Computed values

| Compound | Case | Method | Remark | Result |
|---|---|---|---|---|
| amorphous SiO2 after drying, with 1.4 free OH/nm² and exposed, strained Si centers | O atom (bonded to C and Hf, and to Si of the surface; O-C 1.44 Å, O-Hf 2.14 Å, O-surface Si 1.75 Å) of intact adsorbed Hf(OMe)4, adsorbed at an areal density of 0.69/nm² | r2SCAN on r2SCAN+rVV10 geometries | one small patch, and a learned potential made the glass; the surface is metastable, as it has a lower form; at best metastable, as a reacted form is lower | ground-state QTAIM charge of O -1.35 e; Bader charge of O with the core hole (hole charge included) -0.79 e; core-hole-induced increase in the adsorbate's Bader electron count (overestimates CT) 0.14 |
| pristine surface of amorphous InGaZnO4 | surface O atom (bonded to 2 Zn, and to Cl of the adsorbate; 0.9 Å below the adsorbate-free surface's top heavy atom) beside reacted Cl2 (split into Cl (on Zn) and Cl (on O and Zn)), adsorbed at an areal density of 0.86/nm² | r2SCAN on r2SCAN+rVV10 geometries | one small patch, and a learned potential made the glass; other products may be lower | ground-state QTAIM charge of O -0.84 e |
| α-Al2O3 (0001) (hydroxylated, bridging OH: 15.3 nm⁻²) | surface O atom (bonded to H and Al, and to Ta of the adsorbate; donating an H bond to O; 0.8 Å above the adsorbate-free surface's top heavy atom) beside intact adsorbed TaCl5, adsorbed at an areal density of 0.73/nm² | r2SCAN on r2SCAN+rVV10 geometries | a bond of the surface opens | ground-state QTAIM charge of O -1.34 e; Bader charge of O with the core hole (hole charge included) -0.86 e |
| monoclinic HfO2 | Mg–F complex (MgHf–FO), q = -1, 3-fold coordinated O site, host O–Hf bond lengths 2.04–2.14 Å | r2SCAN | - | O QTAIM charge (single atom, 3.2 Å from the defect centre, lower-valued of 2 site types there) -1.37 e; net Bader charge of one oxygen atom located 3.2 Å from the center of the defect, for the higher-valued of 2 kinds of site there -1.30 e; net atomic charge from Bader analysis for one Hf atom 3.2 Å from the center of the defect 2.64 e; net atomic charge from Bader analysis for one O atom 3.3 Å from the center of the defect -1.35 e; net atomic charge from Bader analysis for one Hf atom 3.4 Å from the center of the defect 2.63 e; net atomic charge from Bader analysis for one O atom 3.5 Å from the center of the defect -1.36 e |